amorphous multicomponent oxide with In, Ga and Zn cations in a mole ratio of 1:2:1, Ga atom (bonded to 4 O; 3.72 Å from the defect) at an O vacancy holding two H (charge +2; as one H on metal and a hydroxyl; the missing O was bonded to 1 In, 1 Ga and 1 Zn; nearest metals Zn at 1.9 Å, Ga at 2.1 Å, In at 2.9 Å, Ga at 3.3 Å and Ga at 3.3 Å) / r2SCAN meta-GGA (remark: such values missed their lab check; a learned potential made the glass) / gallium-71 quadrupolar coupling C_Q: -12.7 MHz / η (EFG): 0.64